Calculated properties

At the PBEsol+D3 level, Sr4BiTe2Br in I4/mmm shows an elastic constant C33 of 75.38 GPa, an elastic constant C44 of 12.01 GPa, a ν_VRH of 0.253, a v_L (polycrystal) of 3.383 km/s, a polycrystalline transverse sound velocity of 1.946 km/s and an elastic Debye temperature θ_D of 196.3 K.
According to PET-MAD-S 1.6 (machine-learned potential), Sr2PtSe in P4/mmm has a min. optical phonon freq. at Γ (imag. as negative) of 44.70 cm-1, an average lattice thermal conductivity at 300 K of 4.757 W/mK, a basal-plane (⊥ c) lattice thermal conductivity at T = 300 K of 5.068 W/mK, a c-axis κ_lat at 300 K of 4.135 W/mK and an average lattice thermal conductivity of the isotopically pure crystal at 300 K of 4.842 W/mK.